r²SCAN+D3(BJ) gives a 2D slab of VPt2SSe5 (Cm) (2-layer stack) a mean distance to the closest neighbouring atom of 2.431 angstrom, a thickness t measured between outermost atomic centres of 8.886 angstrom and an average layer spacing d_avg of 5.762 angstrom.

r2SCAN gives Nb2CuSi2 (Immm) a cell volume per atom of 14.5 A^3/atom.

HSE03 gives a Cs2WBr6(110) slab (Fm-3m) (11.2 Å thick layer) (remark: doubtful) an EA of 4.39 eV.

PBEsol predicts that a BaMgAu(101) slab (P4/nmm) (4.0 Å thick layer) has a calculated E_g of 0.00 eV.

r²SCAN+rVV10 predicts that the (110) surface of MgVRu2 (P4/mmm) (6.3 Å film) has a calculated E_g of 0.00 eV.

vdW-DF3-opt2 predicts that TaW3N4 (P-6m2) has a density of states within about 0.2 eV of the Fermi energy of 0.427 states/eV per atom.

HSE06 gives Ru4Al (I4/m) a density of states within about 0.4 eV of the Fermi energy of 0.827 states/eV per atom.

DD-r²SCANH gives rhodium incorporated on the silver sublattice in chalcopyrite AgInTe2 (1 in every 10 substituted) (remark: doubtful) a calculated widest gap in the density of states around E_F of 0.402 eV. In experiments on undoped AgInTe2 (I-42d), the band gap is 0.93 eV.

PET-OMAD-S (machine-learned potential) predicts that a neutral Zn vacancy in PdCuZnAl (P4mm) (32-atom cell, from the pure elements) has a defect formation energy of 1.31 eV.

HSE06 gives Pd substituting for Ir (site 1 of 2) in Ti6Ir7Al16 (Fm-3m) (1 in 7) a density of states within about 0.4 eV of the Fermi energy of 0.329 states/eV per atom.

HSE06 predicts that BaMg2P2O8 (R-3) has a unit-cell parameter a of 4.846 angstrom and a lattice parameter c of 23.48 angstrom.

GAM predicts that a neutral vacancy on the oxygen sublattice (site 2 of 3) in clinopyroxene CoGeO3 (supercell size: 40 atoms, reference: pure elements) (remark: doubtful: it includes the strain energy of another functional's geometry) has a defect formation energy of 2.86 eV.

r2SCAN predicts that fluorine incorporated on the oxygen sublattice (5-fold site) in La2Cu2O5 (Cm) (1 in every 20 substituted) (remark: doubtful: the cells may be in different spin or electronic states, so their differences needn't come from the stated change) has a density of states within about 0.4 eV of the Fermi energy of 0.175 states/eV per atom, a spin polarisation of the electronic states near the Fermi level of -55.82 %, a net spin magnetic moment per cell of 2.999 Bohr magnetons and a highest spin moment of any atom of 0.550 Bohr magnetons.

N12 gives Fe5Si (Cmmm) a density of states within about 0.2 eV of the Fermi energy of 0.858 states/eV per atom, a spin polarisation of the electronic states near the Fermi level of 21.24 % and a highest spin moment of any atom of 2.139 Bohr magnetons.

PBEsol predicts that ZnTe (F-43m) has a largest normal-mode wavenumber at the simulation cell's Brillouin-zone center of 183.9 cm^-1.

HSE06+D3 gives a 2D slab of InGa5Se2S4 (Cm) (1-layer slab) a calculated E_g of 3.03 eV.